With RPBE ΔSCF on r2SCAN+rVV10 geometries, we obtain for a surface Ru atom (bonded to 9 Ru, and to O of the adsorbate; 0.1 Å above the adsorbate-free surface's top heavy atom; one of 3 alike) beside adsorbed atomic O on adsorbate-free Ru(0001) (coverage 0.99 per nm²) a Ru 3d5/2 core-level binding energy (CLBE, Fermi-level reference, aligned to one measured peak) of 279.97 eV and a Ru 3d5/2 chemical shift referenced to the substrate's own Ru 3d5/2 line of -0.03 eV.